First-principles data

monoclinic ZrO2, arsenic on the zirconium site, net spin 1 μB at charge -2 and 0 μB at charge -3 by HISS (remark: one charge is never the lowest (negative U); the same atoms are lower as another defect; a lower electronic state was found; such values missed their lab check) -> vertical photoionization energy (electron release from charge -3) 1.78 eV